{"compound": "low-density a-InGaZnO4 (ρ = 4.75 g/cm³)", "system": "H atom (neighbours Zn at 1.53 Å (which has 2 O); nearest O at 3.10 and 3.13 Å) at an O vacancy holding one H (charge -1; as H on metal; the missing O was bonded to 2 In and 1 Zn; nearest metals In at 1.4 Å, In at 2.4 Å, Zn at 2.6 Å, Ga at 3.1 Å and In at 3.7 Å)", "method": "LAK on r2SCAN geometries", "remark": "such values missed their lab check, which had only other elements; a learned potential made the glass; metals trap two of the electrons, and in HSE06 such forms are almost never as stable as charge +1", "²H quadrupole coupling constant C_Q [MHz]": 0.077, "quadrupole asymmetry parameter η": 0.03}